First-principles data

Pu2C3-type La₂C₃, neutral lanthanum monovacancy, 40 atoms/cell by PBE → density of electronic states g(E) within roughly 0.4 eV on either side of the Fermi level 0.505 states/eV per atom
trigonal Ga₃PAsSb (P3m1), neutral phosphorus monovacancy, 24-atom supercell, referenced to the pure elements by PBEsol (remark: doubtful) → E_form 2.0 eV
monoclinic ordered Sn₀.₅Si₀.₅Ge₂N₄ (Pm) by r2SCAN → mean atomic volume 13 A^3/atom
6R-PbI₂, freestanding sheet, layer count 1 by r2SCAN+rVV10 → electron affinity 3.7 eV
Ga2GeSe (R3m) by PBEsol+D3(BJ) → density of electronic states g(E) within roughly 0.4 eV on either side of the Fermi level 0.161 states/eV per atom
B2 RbI(110) surface, slab thickness = 9.2 Å by PBE+D4 → electron affinity 1.7 eV [experiment: RbI (Fm-3m): electron affinity 1.2 eV]
monoclinic MgAuCa₆(100) surface (C2/m), slab thickness = 17.7 Å by PBE → surface energy 0.4 J/m^2
tetragonal Ti₂PbMgO₆ (I4mm) by PBEsol → mass density 5.490 g/cc, mean nearest-neighbour (NN) spacing 1.929 Å, unit-cell edge length a 5.334 Å, lattice parameter c 8.999 Å, mean interatomic distance between lead and its 8 nearest neighbouring atoms 2.618 Å, mean interatomic distance between magnesium and its 8 nearest neighbouring atoms 2.511 Å
monoclinic ordered Hf₀.₅Ti₀.₅O₂(100) surface (C2/m), slab thickness = 5.1 Å by PBEsol → electron affinity 3.3 eV
Ti4C3N (R-3m), (11-20) surface, 7.6 Å film by PBEsol → work function 3.9 eV
trigonal GeSi₅ (P3m1), indium at the silicon position (site 4 of 10), 10% In doping by TASK (remark: doubtful) → net magnetic moment of the simulation cell (spin only) 0.061 μB, highest spin moment of any atom 0.018 μB
A15 IrTi₃, platinum at the iridium position, 1 in every 8 substituted by PBEsol → unit-cell edge length a 4.954 Å, mean distance between the dopant and its 12 nearest neighbours 2.784 Å, relative change in volume per atom 0.204 %
BaLaCuBO5 (P4bm), Ag substituting for Cu, 1 in 4 by PBEsol → substitution energy 1.3 eV
rock-salt LaSe by PBEsol → density of electronic states g(E) within roughly 0.2 eV on either side of the Fermi level 0.622 states/eV per atom, ⟨v_F⟩ 6.660 10⁵ m/s
Pt₂V, slab cut parallel to the (001) plane, approximately 13 Å thick by PBE → density of electronic states g(E) within roughly 0.2 eV on either side of the Fermi level 1.167 states/eV per atom
zinc-blende CdTe (F-43m) by PBEsol0 → computed band gap E_g 2.1 eV [experiment: band gap 1.56 eV (zincblende, 300 K)]